Calculated properties

crystal	case	functional	remark	energy of the final state with respect to the neutral passivated site alone and a free H2 molecule [eV]
a Si dangling bond (backed by one Ge, one O and one Si) near the interface of HfO2/SiO2 on Si0.5Ge0.5(001) strained to Si	0.4 Å into the Si0.5Ge0.5 from interface 4, the lower (001) face of Si0.5Ge0.5 against SiO2, total charge 0, reaction: Si-H + H′2 → Si-H′ + HH′	DFT-HSE06	one path at one site in one model; the products have a lower arrangement; this method missed its lab check	0.51